Relaxed structures from a DFT study of these cases:
- B on Si's site with added H near the interface of HfO2 on Si(001)
- B on Si's site near the interface of HfO2 on Si(001)

They can include metastable forms and reference structures, such as a clean host or a free molecule. Learned potentials proposed many of the starting structures, and made any amorphous part.

A periodic cell (BH5Hf39O90Si103, charge +2), relaxed in HSE06:
238
Lattice="10.8885 0 0 0 10.8885 0 -0.3885 -0.5417 31.6355" pbc="T T T"
O 1.325 9.381 0.179
O 1.19 4.165 0.28
Si 7.634 8.39 0.421
Si 0.152 10.504 0.431
Si 5.349 10.7 0.446
Si 2.393 3.087 0.575
Si 10.865 5.202 0.66
Si 2.372 8.242 0.718
Si 7.425 3.194 0.767
Si 5.815 4.983 0.752
Si 1.219 1.339 1.704
Si 9.313 9.505 1.716
Si 6.513 1.347 1.855
Si 9.293 4.048 1.93
Si 3.957 4.13 1.95
Si 6.676 6.813 1.915
Si 3.91 9.52 1.903
Si 1.116 6.768 1.984
Si 7.999 0.009 3.123
Si 2.541 0.047 3.191
Si 10.711 2.633 3.157
Si 5.27 8.151 3.243
Si 10.611 8.178 3.216
Si 5.201 2.68 3.294
Si 2.572 5.475 3.285
Si 8.043 5.495 3.299
Si 9.337 1.34 4.547
Si 1.173 4.05 4.534
Si 6.65 9.549 4.535
Si 1.143 9.555 4.525
Si 3.856 1.349 4.642
Si 6.616 4.094 4.572
Si 3.896 6.841 4.632
Si 9.363 6.835 4.663
Si 5.278 -0.005 5.923
Si 10.687 0.003 5.921
Si 7.992 2.729 5.906
Si 10.746 5.437 5.929
Si 5.261 5.457 5.948
Si 2.506 8.21 5.923
Si 7.97 8.205 5.947
Si 2.504 2.735 5.955
Si 1.141 1.374 7.291
Si 6.625 1.378 7.282
Si 3.884 4.103 7.295
Si 9.353 4.095 7.264
Si 1.189 6.818 7.299
Si 6.616 6.841 7.294
Si 3.894 9.545 7.275
Si 9.334 9.549 7.304
Si 2.537 0.028 8.615
Si 5.254 2.742 8.635
Si 10.691 2.75 8.647
Si 8.003 5.474 8.606
Si 5.24 8.19 8.646
Si 10.697 8.182 8.641
Si 7.977 0.025 8.659
Si 2.551 5.47 8.668
Si 3.871 1.389 9.989
Si 9.332 1.403 10.008
Si 1.179 4.097 10.012
Si 6.628 4.136 9.953
Si 3.917 6.827 10.029
Si 9.346 6.815 10
Si 1.189 9.554 9.97
Si 6.583 9.566 10.012
Si 10.746 0.056 11.319
Si 7.958 2.793 11.324
Si 2.544 8.211 11.341
Si 7.934 8.155 11.323
Si 5.217 0.063 11.37
Si 2.534 2.736 11.383
Si 5.292 5.452 11.366
Si 10.732 5.475 11.364
Si 9.333 9.561 12.552
Si 6.531 1.522 12.687
Si 3.935 4.083 12.721
Si 9.341 4.117 12.688
Si 1.243 6.825 12.71
Si 3.852 9.586 12.733
Si 1.184 1.384 12.774
Si 6.608 6.814 12.766
Si 7.966 0.1 13.795
Si 10.687 8.223 13.904
Si 10.699 2.798 14.075
Si 8.019 5.441 14.099
Si 2.671 5.473 14.086
Si 5.189 8.199 14.065
Si 2.542 0.04 14.181
Si 5.208 2.801 14.238
Si 6.628 9.687 15.153
Si 9.239 1.369 15.26
Si 9.457 6.839 15.332
Si 1.169 4.226 15.391
Si 1.121 9.462 15.379
Si 6.674 4.178 15.596
Si 3.955 6.849 15.592
Si 3.903 1.334 15.659
Si 8.065 8.369 16.328
Si 10.316 -0.269 16.497
O 1.901 3.32 16.572
Si 1.986 7.684 16.638
Si 7.705 2.369 16.727
Si 0.29 5.971 16.682
Si 5.541 0.054 16.793
Si 5.845 6.035 16.933
B 2.736 2.37 17.017
O 6.869 7.455 17.15
O 9.136 9.496 17.142
O 6.602 1.245 17.312
H 8.407 2.86 17.942
O 10.617 0.402 17.983
H 2.176 8.136 18.035
O 5.07 9.931 18.038
O -0.055 5.461 18.183
O 2.7 2.088 18.362
O 5.709 5.936 18.571
H 6.351 2.669 18.973
Hf 5.931 8.016 19.159
Hf 9.259 10.214 19.235
O 7.707 8.961 19.326
Hf 1.034 1.385 19.441
O 5.907 3.324 19.521
O 1.692 10.289 19.543
O 3.867 7.885 19.623
Hf 3.677 10.01 19.735
O 10.629 2.843 19.776
O 8.09 0.848 19.865
Hf 10.124 4.847 19.916
O 8.594 6.174 19.856
O 4.603 0.979 20.093
Hf 3.972 3.058 20.34
O 10.122 8.748 20.253
O 2.514 4.444 20.498
Hf 6.871 5.044 20.486
O 8.477 3.751 20.57
O 10.507 0.386 20.726
O 5.44 9.49 20.705
O 6.555 7.134 20.83
Hf 6.4 0.421 20.951
O 2.167 1.908 21.041
O 4.85 4.949 21.076
Hf 3.299 6.526 21.15
Hf 8.468 7.845 21.207
Hf 9.193 1.995 21.349
O 0.355 5.261 21.499
Hf 0.858 9.551 21.472
O 1.524 7.612 21.583
O 2.949 10.036 21.64
O 7.617 9.829 21.871
O 7.271 1.841 22.144
O 4.19 2.745 22.301
Hf 1.605 3.769 22.293
O 9.146 6.313 22.417
O 4.387 7.508 22.388
O -0.257 2.785 22.547
O 6.931 4.913 22.507
O 5.265 0.248 22.747
Hf 3.224 0.775 22.813
O 10.146 8.687 22.775
O 3.025 5.328 22.927
Hf 5.669 8.908 22.89
Hf 0.167 6.73 23.018
O 1.073 -0.288 23.243
Hf 5.056 4.478 23.276
O 7.463 7.934 23.291
O 9.218 0.716 23.373
O 2.026 2.213 23.633
Hf 8.623 9.715 23.79
O 0.857 4.993 24.042
Hf 0.204 1.422 24.091
Hf 6.788 1.435 24.127
Hf 7.872 5.963 24.064
O 6.088 3.225 24.412
O 1.637 7.678 24.35
O 3.288 -0.303 24.547
O 5.773 5.97 24.532
O 6.75 10.29 24.498
O 9.946 6.616 24.844
O 4.968 8.548 24.804
Hf 2.63 5.935 24.962
O 3.719 4.197 25.105
O 8.576 4.382 25.229
Hf 1.661 9.507 25.34
O 0.278 2.805 25.538
O 5.125 1.309 25.586
O 8.958 9.567 25.726
O 0.718 0.343 25.782
O 8.016 1.466 25.764
Hf 10.538 4.744 25.788
O 7.679 7.011 25.87
Hf 4.785 10.246 25.96
Hf 5.707 7.202 26.17
Hf 4.387 2.952 26.471
O 1.435 5.613 26.542
O 3.673 6.789 26.482
Hf 9.448 7.712 26.618
O 0.39 8.63 26.77
O 3.071 9.449 26.825
Hf 7.814 3.244 26.867
O 5.954 4.144 26.919
O 6.235 9.14 27.066
Hf 8.044 -0.182 27.334
Hf 0.5 1.777 27.378
O 2.524 2.657 27.37
O 9.8 3.338 27.353
O 9.92 5.93 27.515
O 9.843 0.454 27.881
O 4.518 0.28 27.958
O 7.114 1.643 28.012
Hf 2.362 6.636 28.139
O 6.145 6.687 28.154
O 8.932 8.864 28.229
O 1.45 0.179 28.552
O 7.846 4.265 28.744
O 3.695 5.237 28.67
O 4.759 2.899 28.782
Hf -0.051 9.691 28.754
Hf 5.873 4.835 28.919
Hf 3.143 9.899 28.871
Hf 10.107 4.576 29.043
O 1.661 8.434 29.031
O 0.542 2.936 29.095
O 6.958 -0.488 29.191
Hf 2.508 3.591 29.193
O 1.222 5.331 29.177
O 4.376 8.382 29.233
Hf 6.362 8.443 29.232
Hf 5.673 1.121 29.305
O 7.494 7.357 30.533
O 10.213 10.261 30.541
O 4.425 -0.078 30.634
O 2.773 2.422 30.779
O 5.365 4.842 30.817
H 7.22 2.31 30.912
O 9.786 5.116 30.909
H 2.639 7.024 31.2
O 6.075 9.012 31.584

A periodic cell (BH5Hf39O90Si103), relaxed in HSE06:
238
Lattice="10.8885 0 0 0 10.8885 0 -0.3885 -0.5417 31.6355" pbc="T T T"
O 1.312 9.356 0.186
O 1.163 4.14 0.31
Si 7.622 8.399 0.408
Si 0.149 10.491 0.404
Si 5.351 10.723 0.442
Si 2.388 3.083 0.563
Si 5.815 4.982 0.739
Si 10.851 5.196 0.658
Si 2.373 8.231 0.718
Si 7.422 3.189 0.774
Si 1.213 1.324 1.692
Si 9.309 9.497 1.705
Si 6.509 1.347 1.869
Si 9.28 4.046 1.939
Si 3.954 4.121 1.942
Si 6.67 6.809 1.909
Si 3.907 9.521 1.895
Si 1.112 6.756 1.984
Si 7.991 -0.009 3.123
Si 2.524 0.03 3.19
Si 10.699 2.615 3.151
Si 5.254 8.137 3.239
Si 10.599 8.164 3.211
Si 5.187 2.67 3.297
Si 2.56 5.454 3.283
Si 8.022 5.485 3.307
Si 9.325 1.32 4.548
Si 1.158 4.028 4.533
Si 1.127 9.534 4.527
Si 6.637 9.529 4.534
Si 3.84 1.333 4.642
Si 6.597 4.077 4.581
Si 3.879 6.82 4.632
Si 9.349 6.821 4.664
Si 5.258 -0.031 5.923
Si 10.664 -0.025 5.927
Si 7.969 2.699 5.91
Si 10.724 5.411 5.93
Si 2.483 8.181 5.926
Si 2.483 2.712 5.959
Si 5.232 5.427 5.956
Si 7.951 8.182 5.952
Si 1.122 1.346 7.291
Si 6.603 1.343 7.291
Si 3.854 4.073 7.315
Si 9.33 4.065 7.265
Si 1.163 6.787 7.308
Si 6.592 6.81 7.29
Si 3.873 9.514 7.275
Si 9.311 9.522 7.318
Si 2.509 -0.01 8.613
Si 5.219 2.692 8.647
Si 10.666 2.714 8.646
Si 7.969 5.438 8.604
Si 5.213 8.148 8.645
Si 7.947 -0.013 8.68
Si 2.515 5.442 8.694
Si 10.668 8.143 8.657
Si 6.59 4.099 9.947
Si 3.842 1.324 10.009
Si 9.314 1.37 10.016
Si 1.136 4.055 10.027
Si 3.887 6.808 10.05
Si 9.303 6.771 10.008
Si 1.167 9.521 9.977
Si 6.554 9.504 10.023
Si 10.718 0.007 11.331
Si 7.923 2.759 11.312
Si 5.173 -0.036 11.393
Si 2.497 2.681 11.383
Si 5.254 5.409 11.368
Si 10.669 5.425 11.379
Si 7.895 8.096 11.353
Si 2.519 8.201 11.374
Si 6.517 1.435 12.632
Si 9.308 9.505 12.567
Si 3.895 4.03 12.709
Si 9.255 4.088 12.72
Si 1.192 6.795 12.687
Si 1.154 1.334 12.79
Si 6.559 6.747 12.798
Si 3.825 9.524 12.844
Si 7.927 0.036 13.792
Si 10.656 8.169 13.931
Si 10.618 2.732 14.047
Si 2.587 5.425 14.035
Si 5.212 2.704 14.149
Si 7.941 5.397 14.183
Si 5.147 8.06 14.167
Si 2.514 0.051 14.273
Si 6.617 9.593 15.141
Si 9.204 1.306 15.267
Si 1.08 4.178 15.309
Si 9.406 6.811 15.376
Si 1.099 9.413 15.409
Si 6.578 4.012 15.578
Si 3.934 1.412 15.696
Si 3.857 6.636 15.651
H 1.888 3.285 16.188
Si 8.074 8.379 16.419
Si 10.322 -0.283 16.528
Si 1.938 7.595 16.639
Si 5.533 0.001 16.745
Si 0.252 5.894 16.669
Si 7.674 2.285 16.753
Si 5.121 5.091 17.12
O 9.156 9.515 17.176
O 6.645 1.102 17.309
B 3.403 2.664 17.299
O 6.979 7.661 17.338
O 4.116 3.814 17.656
H 8.38 2.84 17.933
O 10.63 0.417 17.986
H 2.122 8.009 18.048
O 5.009 9.91 17.971
O -0.043 5.38 18.168
O 2.605 2.215 18.303
O 5.723 5.704 18.511
Hf 5.997 7.987 19.048
Hf 9.271 10.221 19.283
Hf 1.073 1.39 19.418
O 7.754 8.971 19.419
O 1.721 10.292 19.522
O 3.931 7.878 19.569
O -0.236 2.827 19.748
Hf 3.718 9.989 19.716
O 8.14 0.876 19.887
Hf 10.164 4.835 19.947
O 8.63 6.129 19.861
O 4.398 1.031 20.02
O 6.029 2.991 20.07
Hf 4.004 3.148 20.227
O 10.147 8.745 20.294
O 2.535 4.543 20.488
Hf 6.875 4.923 20.46
O 8.568 3.752 20.642
O 5.524 9.679 20.628
O 10.557 0.38 20.736
O 6.563 7.084 20.721
Hf 6.315 0.834 20.814
O 2.129 1.959 21.051
O 4.86 5.042 21.068
Hf 3.37 6.598 21.135
Hf 8.422 7.828 21.154
Hf 9.266 1.989 21.369
O 0.389 5.268 21.529
Hf 0.889 9.574 21.469
O 1.552 7.638 21.571
O 2.973 10.056 21.634
O 7.622 9.923 21.903
O 7.374 1.911 22.204
O 4.07 2.877 22.264
Hf 1.705 3.798 22.278
O 4.461 7.648 22.32
O 9.177 6.345 22.421
O -0.175 2.81 22.545
O 6.946 4.919 22.503
O 5.281 0.452 22.666
Hf 3.233 0.858 22.733
O 10.211 8.729 22.831
Hf 5.725 9.095 22.774
O 3.069 5.434 22.933
Hf 0.196 6.758 22.991
Hf 5.051 4.528 23.228
O 7.453 7.959 23.221
O 1.113 -0.258 23.261
O 9.299 0.74 23.38
O 2.075 2.244 23.672
Hf 8.65 9.751 23.709
Hf 7.878 6.005 24.02
Hf 0.252 1.471 24.086
Hf 6.796 1.481 24.105
O 0.899 5.04 24.057
O 1.664 7.725 24.342
O 6.002 3.238 24.418
O 3.344 -0.269 24.486
O 5.78 5.986 24.516
O 6.713 10.347 24.451
O 9.97 6.646 24.837
O 5.009 8.575 24.761
Hf 2.643 5.992 24.948
O 3.701 4.249 25.087
O 8.581 4.418 25.225
Hf 1.695 9.577 25.259
O 0.283 2.854 25.541
O 5.152 1.326 25.603
O 8.905 9.608 25.698
O 0.775 0.402 25.791
O 8.023 1.509 25.759
Hf 10.552 4.797 25.769
O 7.692 7.051 25.834
Hf 4.818 10.262 25.898
Hf 5.717 7.241 26.107
Hf 4.415 2.997 26.398
O 1.446 5.66 26.548
O 3.694 6.827 26.486
Hf 9.457 7.769 26.565
O 0.385 8.714 26.728
O 3.088 9.488 26.782
Hf 7.837 3.279 26.858
O 5.973 4.166 26.914
O 6.257 9.175 27.056
Hf 8.055 -0.149 27.307
O 2.553 2.689 27.347
Hf 0.522 1.821 27.358
O 9.816 3.383 27.358
O 9.933 5.987 27.51
O 4.541 0.3 27.945
O 9.863 0.489 27.857
O 7.143 1.68 28.021
Hf 2.377 6.658 28.119
O 6.153 6.714 28.122
O 8.947 8.898 28.206
O 1.47 0.214 28.554
O 7.86 4.308 28.744
O 3.715 5.271 28.673
Hf -0.035 9.719 28.695
O 4.772 2.931 28.791
Hf 3.154 9.925 28.8
Hf 5.888 4.867 28.898
Hf 10.134 4.623 29.021
O 1.674 8.455 28.994
O 0.572 2.975 29.083
O 6.974 -0.465 29.186
Hf 2.544 3.612 29.164
O 1.247 5.358 29.185
O 4.4 8.431 29.243
Hf 6.377 8.468 29.179
Hf 5.683 1.145 29.277
O 7.481 7.375 30.522
O 10.229 10.249 30.517
O 4.451 -0.029 30.65
O 2.77 2.449 30.774
O 5.378 4.852 30.813
H 7.248 2.305 30.931
O 9.79 5.119 30.909
H 2.641 7.009 31.205
O 6.079 9.033 31.617

A periodic cell (BH5Hf39O90Si103), relaxed in HSE06:
238
Lattice="10.8885 0 0 0 10.8885 0 -0.3885 -0.5417 31.6355" pbc="T T T"
O 1.341 9.338 0.184
O 1.188 4.122 0.295
Si 7.629 8.377 0.391
Si 0.172 10.468 0.409
Si 5.356 10.699 0.446
Si 2.413 3.064 0.55
Si 5.835 4.963 0.733
Si 10.874 5.172 0.66
Si 2.394 8.209 0.728
Si 7.444 3.167 0.772
Si 1.242 1.303 1.695
Si 9.327 9.467 1.7
Si 6.532 1.321 1.869
Si 9.309 4.018 1.945
Si 3.979 4.093 1.941
Si 6.697 6.785 1.909
Si 3.93 9.493 1.912
Si 1.137 6.728 1.993
Si 8.016 -0.037 3.131
Si 2.551 0.007 3.205
Si 10.732 2.591 3.166
Si 10.622 8.137 3.219
Si 5.214 2.644 3.305
Si 2.59 5.424 3.294
Si 8.052 5.461 3.314
Si 5.287 8.109 3.254
Si 1.156 9.504 4.542
Si 9.359 1.287 4.562
Si 1.198 3.997 4.56
Si 6.63 4.046 4.593
Si 3.915 6.786 4.648
Si 6.673 9.498 4.555
Si 3.876 1.303 4.661
Si 9.383 6.789 4.682
Si 5.296 -0.06 5.948
Si 10.7 -0.056 5.95
Si 8.007 2.67 5.929
Si 2.52 8.15 5.945
Si 2.528 2.679 5.993
Si 5.272 5.395 5.979
Si 10.762 5.381 5.957
Si 7.99 8.151 5.98
Si 1.163 1.307 7.323
Si 6.648 1.311 7.32
Si 9.372 4.027 7.295
Si 1.209 6.754 7.339
Si 6.635 6.772 7.32
Si 3.913 9.48 7.301
Si 3.91 4.038 7.354
Si 9.358 9.486 7.351
Si 8.016 5.401 8.642
Si 2.552 -0.049 8.652
Si 7.996 -0.044 8.713
Si 5.287 2.664 8.697
Si 10.71 2.676 8.684
Si 2.562 5.404 8.728
Si 5.255 8.112 8.674
Si 10.719 8.109 8.698
Si 3.888 1.296 10.039
Si 6.674 4.057 10.021
Si 9.359 6.726 10.049
Si 1.221 9.477 10.034
Si 6.601 9.467 10.05
Si 9.367 1.327 10.067
Si 1.182 4.018 10.068
Si 3.941 6.762 10.087
Si 5.223 -0.067 11.412
Si -0.115 -0.029 11.39
Si 2.546 2.649 11.427
Si 8.028 2.729 11.41
Si 5.311 5.369 11.418
Si 10.72 5.381 11.438
Si 2.568 8.133 11.429
Si 7.948 8.059 11.381
Si 9.36 9.454 12.612
Si 6.559 1.405 12.663
Si 3.935 4.004 12.761
Si 1.246 6.722 12.767
Si 6.639 6.701 12.838
Si 1.212 1.305 12.853
Si 9.401 4.028 12.864
Si 3.883 9.482 12.858
Si 7.985 0.015 13.808
Si 10.694 8.103 13.99
Si 5.229 2.646 14.184
Si 2.618 5.34 14.15
Si 8.008 5.345 14.249
Si 5.225 8.045 14.172
Si 2.584 0.005 14.287
Si -0.044 2.737 14.261
Si 6.676 9.578 15.164
Si 9.255 1.302 15.273
Si 1.133 9.396 15.432
Si 9.511 6.706 15.472
Si 6.574 3.983 15.609
Si 3.912 6.661 15.647
Si 3.878 1.433 15.75
Si 1.498 3.959 15.709
Si 8.132 8.315 16.421
Si 10.322 10.576 16.527
Si 5.534 0.013 16.736
Si 1.989 7.588 16.658
Si 7.697 2.264 16.757
Si 0.412 5.779 16.772
B 2.977 2.95 17.055
Si 5.078 5.094 17.113
O 9.18 9.471 17.2
O 6.674 1.075 17.33
O 6.997 7.622 17.322
O 4.01 3.889 17.643
H 8.405 2.815 17.94
O 10.563 0.435 17.987
O 5.03 9.89 17.971
H 2.184 8.032 18.056
O 2.382 2.394 18.252
O 0.115 5.413 18.347
O 5.695 5.71 18.514
Hf 5.972 8.018 18.969
Hf 0.982 1.451 19.345
Hf 9.207 10.252 19.27
O 7.691 9 19.395
H 1.803 4.823 19.507
O 1.681 10.361 19.491
O 3.916 7.95 19.562
Hf 3.676 10.038 19.659
O 10.541 2.879 19.762
O 8.51 6.166 19.786
O 8.07 0.912 19.886
O 4.315 1.1 19.898
O 5.927 3.019 20.037
Hf 3.922 3.148 20
Hf 10.031 4.891 20.005
O 2.503 4.739 20.169
O 10.087 8.772 20.278
Hf 6.769 4.99 20.401
O 8.443 3.785 20.64
O 5.466 9.801 20.644
O 10.485 0.407 20.727
O 6.477 7.152 20.71
Hf 6.235 0.939 20.762
O 2.036 2.072 20.975
O 4.75 5.103 21.014
Hf 3.376 6.743 21.138
Hf 8.351 7.867 21.133
Hf 9.212 2.024 21.344
Hf 0.833 9.625 21.427
O 0.419 5.246 21.491
O 1.512 7.683 21.529
O 2.918 10.122 21.588
O 7.63 9.889 21.87
O 3.891 2.988 22.136
O 7.324 1.942 22.186
Hf 1.681 3.774 22.309
O 9.165 6.331 22.331
O 4.418 7.745 22.359
O -0.222 2.832 22.549
O 6.861 4.964 22.46
O 5.218 0.553 22.633
Hf 3.178 0.888 22.709
Hf 5.728 9.178 22.744
O 10.198 8.739 22.822
O 2.983 5.475 22.856
Hf 0.177 6.77 22.948
O 1.074 -0.217 23.229
Hf 4.969 4.564 23.159
O 7.435 7.957 23.206
O 9.237 0.761 23.376
O 2.02 2.262 23.673
Hf 8.639 9.753 23.692
O 0.86 5.044 24.039
Hf 7.835 6.009 23.98
Hf 0.181 1.481 24.081
Hf 6.776 1.503 24.095
O 5.832 3.207 24.332
O 1.629 7.749 24.303
O 6.689 10.371 24.359
O 3.318 -0.226 24.465
O 5.738 5.989 24.489
O 9.928 6.651 24.788
O 5.001 8.611 24.755
Hf 2.599 6.023 24.924
O 3.635 4.281 25.022
O 8.535 4.415 25.204
Hf 1.664 9.595 25.239
O 0.245 2.866 25.528
O 5.178 1.318 25.648
Hf 10.511 4.812 25.748
O 8.85 9.62 25.683
O 0.738 0.413 25.769
O 7.988 1.53 25.755
O 7.666 7.049 25.8
Hf 4.772 10.27 25.908
Hf 5.696 7.255 26.079
Hf 4.405 3.029 26.318
O 1.414 5.693 26.522
O 3.668 6.843 26.455
Hf 9.426 7.779 26.538
O 0.35 8.73 26.683
O 3.045 9.511 26.768
Hf 7.831 3.282 26.886
O 5.962 4.162 26.877
O 6.235 9.191 27.04
Hf 8.027 -0.145 27.316
Hf 0.51 1.832 27.347
O 2.552 2.7 27.309
O 9.81 3.404 27.356
O 9.906 6.001 27.487
O 9.843 0.503 27.846
O 4.516 0.284 27.964
O 7.141 1.682 28.042
Hf 2.376 6.673 28.103
O 6.132 6.719 28.096
O 8.93 8.906 28.185
O 1.45 0.222 28.535
O 3.711 5.274 28.645
O 7.838 4.319 28.738
Hf -0.058 9.727 28.681
O 4.766 2.933 28.776
Hf 3.128 9.93 28.816
Hf 5.866 4.869 28.886
Hf 10.149 4.643 29.015
O 1.641 8.459 28.964
O 0.577 2.983 29.065
Hf 2.555 3.605 29.14
O 6.949 -0.474 29.181
O 1.246 5.366 29.158
O 4.352 8.402 29.204
Hf 6.34 8.461 29.177
Hf 5.661 1.147 29.283
O 7.468 7.362 30.494
O 10.249 10.225 30.516
O 4.438 -0.058 30.649
O 2.78 2.438 30.747
O 5.38 4.841 30.803
H 7.264 2.278 30.927
O 9.812 5.101 30.907
H 2.66 6.995 31.207
O 6.072 9.004 31.59

A periodic cell (BH5Hf39O90Si103, charge -1, net moment 1 μB), relaxed in HSE06:
238
Lattice="10.8885 0 0 0 10.8885 0 -0.3885 -0.5417 31.6355" pbc="T T T"
O 6.527 9.618 0.026
O 1.356 9.38 0.182
O 1.19 4.163 0.318
Si 7.655 8.419 0.419
Si 0.172 10.494 0.403
Si 5.42 10.77 0.486
Si 2.4 3.088 0.575
Si 5.843 4.986 0.745
Si 10.867 5.21 0.658
Si 2.414 8.254 0.718
Si 7.458 3.201 0.791
Si 1.228 1.332 1.698
Si 9.347 9.502 1.722
Si 6.564 1.371 1.92
Si 3.982 4.123 1.945
Si 6.697 6.821 1.909
Si 3.948 9.546 1.896
Si 9.31 4.062 1.956
Si 1.144 6.774 1.975
Si 2.555 0.043 3.192
Si 8.04 0.002 3.15
Si 10.727 2.628 3.163
Si 5.285 8.152 3.242
Si 10.639 8.173 3.222
Si 5.219 2.69 3.32
Si 2.589 5.467 3.279
Si 8.049 5.503 3.315
Si 1.191 4.043 4.538
Si 1.164 9.548 4.536
Si 6.669 9.538 4.544
Si 9.365 1.334 4.57
Si 6.628 4.097 4.597
Si 3.911 6.833 4.632
Si 3.868 1.345 4.651
Si 9.381 6.833 4.673
Si 5.288 -0.02 5.93
Si 10.708 -0.009 5.939
Si 8.001 2.714 5.922
Si 10.755 5.422 5.938
Si 2.518 8.192 5.933
Si 2.514 2.726 5.966
Si 5.263 5.446 5.966
Si 7.984 8.194 5.963
Si 1.159 1.361 7.307
Si 6.633 1.356 7.298
Si 3.887 4.086 7.319
Si 9.363 4.076 7.277
Si 1.196 6.8 7.314
Si 6.624 6.823 7.303
Si 3.906 9.525 7.285
Si 9.348 9.538 7.319
Si 2.546 0.003 8.627
Si 8.002 5.449 8.617
Si 7.985 0 8.681
Si 5.25 2.707 8.653
Si 10.698 2.726 8.661
Si 2.547 5.451 8.697
Si 5.246 8.162 8.657
Si 10.701 8.162 8.658
Si 3.879 1.339 10.021
Si 9.344 1.378 10.028
Si 1.171 4.069 10.037
Si 6.622 4.106 9.959
Si 9.339 6.793 10.008
Si 1.195 9.535 9.987
Si 6.597 9.518 10.024
Si 3.915 6.816 10.054
Si 10.743 0.015 11.347
Si 7.958 2.768 11.329
Si 5.228 -0.019 11.391
Si 2.524 2.688 11.397
Si 5.284 5.421 11.373
Si 10.709 5.458 11.377
Si 7.93 8.108 11.361
Si 2.545 8.206 11.376
Si 9.34 9.507 12.589
Si 6.564 1.437 12.662
Si 3.925 4.043 12.713
Si 9.299 4.124 12.705
Si 1.219 6.813 12.713
Si 1.177 1.343 12.806
Si 6.594 6.755 12.805
Si 3.876 9.53 12.812
Si 7.962 0.023 13.834
Si 10.648 2.777 14.048
Si 10.668 8.168 13.969
Si 2.61 5.417 14.056
Si 2.559 0.018 14.24
Si 5.232 2.711 14.156
Si 7.978 5.403 14.184
Si 5.176 8.074 14.159
Si 6.637 9.58 15.17
Si 9.236 1.345 15.254
Si 1.169 4.133 15.348
Si 9.417 6.805 15.41
Si 1.127 9.419 15.408
Si 6.603 4.022 15.574
Si 3.888 6.653 15.644
Si 3.9 1.443 15.676
H 1.125 1.335 16.281
Si 0.027 0.309 16.437
Si 8.088 8.385 16.51
Si 1.963 7.599 16.634
Si 5.525 0.023 16.744
Si 7.693 2.292 16.749
Si 0.305 5.863 16.672
Si 5.142 5.108 17.109
O 6.642 1.122 17.293
B 3.379 2.713 17.292
O 6.916 7.642 17.339
O 9.078 9.429 17.275
O 4.117 3.847 17.627
H 8.387 2.843 17.938
H 2.15 8.008 18.043
O 4.992 9.947 17.983
O 10.607 0.486 18.051
O -0.023 5.394 18.181
O 2.631 2.265 18.338
O 5.725 5.684 18.528
Hf 5.976 7.958 19.06
Hf 9.255 10.163 19.155
Hf 1.068 1.394 19.419
O 7.69 8.961 19.487
O 1.716 10.292 19.497
O 3.903 7.86 19.575
Hf 3.699 9.977 19.71
O -0.227 2.84 19.771
O 8.136 0.832 19.87
Hf 10.154 4.838 19.936
O 8.623 6.136 19.855
O 6.009 2.995 20.041
O 4.389 1.01 20.064
Hf 3.998 3.133 20.22
O 10.129 8.733 20.251
Hf 6.851 4.91 20.443
O 2.518 4.532 20.494
O 8.551 3.743 20.605
O 10.574 0.383 20.744
O 6.546 7.053 20.735
O 5.474 9.646 20.661
Hf 6.327 0.77 20.814
O 2.128 1.958 21.067
O 4.839 5.03 21.074
Hf 3.336 6.579 21.13
Hf 8.416 7.816 21.129
Hf 9.253 1.971 21.323
Hf 0.842 9.573 21.443
O 0.368 5.256 21.53
O 1.518 7.628 21.569
O 2.92 10.063 21.634
O 7.534 9.974 21.95
O 7.358 1.907 22.17
O 4.072 2.863 22.27
Hf 1.676 3.776 22.267
O 4.421 7.628 22.325
O 9.148 6.318 22.421
O -0.203 2.787 22.544
O 6.926 4.908 22.497
O 5.271 0.446 22.687
Hf 3.236 0.865 22.707
O 10.137 8.704 22.779
Hf 5.681 9.075 22.779
O 3.045 5.407 22.935
Hf 0.164 6.745 22.98
Hf 5.04 4.507 23.222
O 7.419 7.957 23.216
O 1.037 -0.327 23.295
O 9.25 0.731 23.389
O 2.049 2.211 23.665
Hf 8.61 9.737 23.699
Hf 7.842 6 24.004
Hf 0.219 1.444 24.073
Hf 6.784 1.474 24.069
O 0.867 5.023 24.051
O 1.631 7.699 24.341
O 6.043 3.241 24.405
O 3.318 -0.286 24.467
O 5.74 5.979 24.512
O 6.667 10.346 24.508
O 9.94 6.64 24.832
O 4.97 8.556 24.763
Hf 2.617 5.962 24.932
O 3.68 4.217 25.091
O 8.55 4.418 25.21
Hf 1.667 9.569 25.221
O 0.24 2.833 25.528
O 5.106 1.345 25.578
O 8.884 9.596 25.687
O 0.76 0.393 25.798
O 8 1.502 25.751
Hf 10.513 4.779 25.752
O 7.653 7.037 25.837
Hf 4.816 10.269 25.864
Hf 5.677 7.228 26.109
Hf 4.364 2.976 26.425
O 1.41 5.617 26.531
O 3.653 6.795 26.49
Hf 9.424 7.756 26.552
O 0.355 8.7 26.721
Hf 7.785 3.277 26.821
O 3.078 9.459 26.754
O 5.923 4.17 26.908
O 6.227 9.169 27.054
Hf 8.019 -0.142 27.276
Hf 0.477 1.81 27.346
O 9.766 3.366 27.343
O 2.498 2.68 27.358
O 9.903 5.973 27.501
O 4.505 0.312 27.927
O 9.83 0.469 27.852
O 7.113 1.692 28.001
Hf 2.301 6.616 28.094
O 6.095 6.722 28.138
O 8.909 8.88 28.199
O 1.437 0.194 28.548
O 7.821 4.317 28.728
O 3.657 5.266 28.698
Hf -0.07 9.702 28.679
Hf 3.118 9.896 28.723
O 4.729 2.933 28.78
Hf 5.843 4.866 28.889
Hf 10.064 4.601 29.01
O 1.658 8.422 28.966
O 0.512 2.954 29.087
O 6.966 -0.447 29.161
Hf 2.482 3.599 29.174
O 1.185 5.333 29.18
Hf 6.394 8.485 29.174
Hf 5.65 1.145 29.265
O 4.433 8.532 29.324
O 7.498 7.4 30.53
O 10.225 10.223 30.518
O 4.551 0.082 30.732
O 2.749 2.438 30.772
O 5.388 4.842 30.816
O 9.777 5.101 30.912
H 7.286 2.303 30.955
H 2.676 7.028 31.203
